Calculated properties

Crystal & Space group & System & Functional & Remark & Result \\
\hline
monoclinic hafnium oxide & - & substitutional aluminum on the hafnium site (Al$_\text{Hf}$) & r²SCAN with HSE06 band edges + a polaron self-interaction correction & a charge may not be stable; this method missed its lab check on levels & ZPL of the conduction-band-to-defect transition (initial charge state 0) 4.53 eV; relaxation energy E$_{rel}$ (electron capture, initial charge 0) 1.26 eV; average vibrational quantum for electron capture by a centre of charge 0 50 meV; lower bound on the Huang–Rhys factor S for electron capture in charge state 0 25.2; classical activation energy for non-radiative electron capture by a centre of charge 0 2.13 eV; spectral width of the emission at T = 300 K (e⁻ capture, initial q = 0) 0.68 eV \\
hexagonal La2O3 & P-3m1 & interstitial Cu & r²SCAN with HSE06 band edges & a lower state may be missing & ZPL (h⁺ capture at q = -1) 3.86 eV; Franck–Condon relaxation energy on hole trapping by the -1 charge state 1.08 eV; avg. phonon energy (h⁺ capture at q = -1) 49 meV; S (Huang–Rhys, lower bound) for h⁺ capture at q = -1 22.0; classical barrier for nonradiative hole capture in charge state -1 1.79 eV; PL band width W(300 K) for hole capture by the -1 state 0.63 eV \\
molybdenite (molybdenum disulfide) & P6$_3$/mmc, No. 194 & substitutional vanadium on the molybdenum site & DD-RSH-CAM & this method missed its lab check on levels & ZPL of the conduction-band-to-defect transition (initial charge state 0) 1.24 eV; relaxation energy E$_{rel}$ (electron capture, initial charge 0) 0.01 eV; photoluminescence peak energy for radiative recombination of a conduction-band electron with the defect in charge state 0 1.23 eV; spectral width of the emission at T = 300 K (e⁻ capture, initial q = 0) 0.05 eV \\
sinoite (disilicon dinitride oxide) & - & molybdenum interstitial (Mo$_\text{i}$) & DD-RSH-CAM & a lower state may be missing; this method missed its lab check on levels & ZPL of the conduction-band-to-defect transition (initial charge state +2) 4.59 eV; relaxation energy E$_{rel}$ (electron capture, initial charge +2) 1.58 eV; average vibrational quantum for electron capture by a centre of charge +2 65 meV; classical activation energy for non-radiative electron capture by a centre of charge +2 1.42 eV; photoluminescence peak energy for radiative recombination of a conduction-band electron with the defect in charge state +2 3.00 eV; spectral width of the emission at T = 300 K (e⁻ capture, initial q = +2) 0.82 eV \\
2H-molybdenum diselenide & - & substitutional zinc on the molybdenum site (Zn$_\text{Mo}$) & DD-RSH-CAM & - & ZPL (h⁺ capture at q = -2) 1.07 eV; Franck–Condon relaxation energy on hole trapping by the -2 charge state 0.06 eV; vertical emission energy for radiative hole capture by the -2 state 1.01 eV; PL band width W(300 K) for hole capture by the -2 state 0.13 eV \\
rhombohedral YOF & R-3m & interstitial W & DD-RSH-CAM & a lower state may be missing; a charge may not be stable; this method missed its lab check on levels & ZPL of the conduction-band-to-defect transition (initial charge state +3) 4.60 eV; relaxation energy E$_{rel}$ (electron capture, initial charge +3) 0.97 eV; average vibrational quantum for electron capture by a centre of charge +3 62 meV; lower bound on the Huang–Rhys factor S for electron capture in charge state +3 15.7; classical activation energy for non-radiative electron capture by a centre of charge +3 3.38 eV; photoluminescence peak energy for radiative recombination of a conduction-band electron with the defect in charge state +3 3.63 eV \\
β-silicon nitride & - & substitutional iron on the silicon site (Fe$_\text{Si}$) & HSE06 & this method missed its lab check on levels & ZPL (h⁺ capture at q = -2) 3.70 eV; Franck–Condon relaxation energy on hole trapping by the -2 charge state 0.62 eV; avg. phonon energy (h⁺ capture at q = -2) 114 meV; S (Huang–Rhys, lower bound) for h⁺ capture at q = -2 5.4; classical barrier for nonradiative hole capture in charge state -2 3.87 eV; vertical emission energy for radiative hole capture by the -2 state 3.09 eV \\
triclinic HZO (HfZrO$_4$) & P-1, No. 2 & substitutional chromium on the zirconium site (Cr$_\text{Zr}$), atomically ordered alloy & r²SCAN with HSE06 band edges & this method missed its lab check on levels & ZPL of the conduction-band-to-defect transition (initial charge state 0) 3.54 eV; relaxation energy E$_{rel}$ (electron capture, initial charge 0) 1.07 eV; average vibrational quantum for electron capture by a centre of charge 0 72 meV; lower bound on the Huang–Rhys factor S for electron capture in charge state 0 14.8; classical activation energy for non-radiative electron capture by a centre of charge 0 1.42 eV; spectral width of the emission at T = 300 K (e⁻ capture, initial q = 0) 0.70 eV \\